First-principles data

monoclinic intermetallic Ba4PtAg2 (C2/m), (110) face, 9.0 Å thick film / HSE12s / density of states N(E) averaged over approximately EF ± 0.2 eV 0.670 states/eV per atom
BaCa2Mg (P4mm) / r2SCAN+SOC / density of states N(E) averaged over approximately EF ± 0.2 eV 1.075 states/eV per atom / Fermi-surface average of vF 2.733 10⁵ m/s
Au3In5Sn (Imm2), (010) surface, 13.9 Å film / vdW-DF3-opt1 / density of states N(E) averaged over approximately EF ± 0.2 eV 0.389 states/eV per atom
HfNb2Si2 (P4/mbm), (100) surface, 10.2 Å film / MS0 / density of states N(E) averaged over approximately EF ± 0.2 eV 0.717 states/eV per atom
CoRh2Te4, (001) film, about 12 Å thick (on the ordered crystal's own axes), with S for the outermost Te / HSE06 / density of states N(E) averaged over approximately EF ± 0.2 eV 0.363 states/eV per atom
orthorhombic platinum nickel germanide Pt5NiGe4 (Amm2), (010) face, 6.9 Å thick film / PBEsol (remark: doubtful) / density of states N(E) averaged over approximately EF ± 0.2 eV 0.434 states/eV per atom
LaNi2Ga, (10-10) film, about 11 Å thick (on the ordered crystal's own axes), with Ce for the outermost La / r²SCAN / density of states N(E) averaged over approximately EF ± 0.2 eV 0.812 states/eV per atom / spin polarization near the Fermi level 23.19 % / maximum local spin moment 0.613 μB
hexagonal scandium manganese arsenide Sc6MnAs2 (P-62m) / r²SCAN / density of states N(E) averaged over approximately EF ± 0.2 eV 0.653 states/eV per atom